Calculated properties

r2SCAN run on CsCl-type LaAg (Pm-3m) finished: shear modulus = 18 GPa, elastic modulus (E) = 49 GPa
r²SCAN+rVV10 run on BiAu3(NO2)4(NO3)16 (P-1), (101) facet finished: γ_surf = 0.23 J m⁻²
r²SCAN+rVV10 run on bismuth niobate (BiNbO4) (Pbcn) (remark: with spin-orbit coupling) finished: energy relative to the most stable decomposition products = 39 meV/atom
DD-r²SCANH run on magnesium pyrovanadate (Mg2V2O7) (C2/c) finished: calculated E_g = 6.23 eV
r2SCAN run on Ru3Ir5 intermetallic (I-4m2), (114) facet finished: electron work function = 5.30 eV
r2SCAN run on bismuth gallium aluminum nitride BiGa7Al24N32 (Cm), (110) facet finished: γ_surf = 1.86 J m⁻²
r²SCAN+rVV10 run on Mo2Te3Se (P3m1) finished: calculated smallest direct gap = 0.85 eV
HSE06+D3 run on wurtsalt ZnZrN2 finished: calculated E_g = 3.28 eV
r2SCAN run on Ho2Tl3 intermetallic (P4/m) (remark: 4f moments left out) finished: net spin moment = 0.00 Bohr magnetons per atom
HSE06 run on CaB2C2 (I4/mcm) finished: electron complexity factor (HSE06) = 2.3, HSE06 electron effective mass along the lightest direction = 0.51 m_e, effective mass m* of electrons along the axis of largest mass from the HSE06 hybrid functional = 0.61 m_e, assured Fermi surface complexity factor for electrons from HSE06 = 2.3, assured HSE06 electron DOS effective mass = 1.00 m_e, minimum direct CB1–CB2 splitting near the CBM (HSE06, up to 5 eV) = 3.00 eV
r2SCAN run on strontium platinum oxide SrPt3O6 (Cmmm) finished: K_0 = 201 GPa
HSE06+D3 run on chromium tungsten sulfide CrW7S16 (P-6m2) finished: net spin moment = 0.00 Bohr magnetons per atom